Calculated properties

wurtzite InP, +2.25% shear, axes [0001] and [1-100]
functional: GFN1-xTB (tight binding)
E_strain: 0.851 meV/atom
τ: 0.454 GPa